Calculated properties

When Va$_{\mathrm{Hf}}^{0}$ (site 1 of 2) in Hf$_3$NbC$_4$ (space group Cmmm) (32-atom cell) is calculated with DFT-r2SCAN (remark: doubtful: the cell's symmetry or starting geometry may have kept it from a lower structure), the mean radial shift ⟨Δr⟩ of the defect's first neighbours (negative if inward) is 0.112 Å and the largest displacement of a host atom is 0.113 Å.

We ran DFT-r2SCAN on a neutral Bi-on-Mg antisite in Mg2BiO4 (space group I41/amd) (28-atom cell) and found that its mean radial shift ⟨Δr⟩ of the defect's first neighbours (negative if inward) is -0.009 Å and its largest displacement of a host atom is 0.103 Å.

We ran DFT-r2SCAN on Va$_{\mathrm{Ba}}^{0}$ in Ba$_2$Au$_4$Ga$_3$Sn (space group P$\bar{4}$m2) (30-atom cell) and found that its mean radial shift ⟨Δr⟩ of the defect's first neighbours (negative if inward) is -0.053 Å and its largest displacement of a host atom is 0.148 Å.

When Va$_{\mathrm{Cu}}^{0}$ (next to 3 Al, 10 Cu and 1 Ru) in RuNiCu$_9$Al (space group P3m1) (36-atom cell) is calculated with DFT-r2SCAN, the mean radial shift ⟨Δr⟩ of the defect's first neighbours (negative if inward) is -0.056 Å and the largest displacement of a host atom is 0.276 Å.